Si dangling bond with two C back-bonds and one N back-bond near the nitridated SiO2/4H-SiC(11-20) interface, 0.6 Å into the 4H-SiC from interface 1, total charge 0, reaction: Si• + HF → Si-F + H by RPBE (remark: one path at one site in one model; not checked against measurements) => energy of the initial state relative to the neutral dangling bond alone and HF in the gas 0.46 eV, energy of the transition state relative to the neutral dangling bond alone and HF in the gas 1.13 eV, reaction energy from separated reactants to separated products -0.32 eV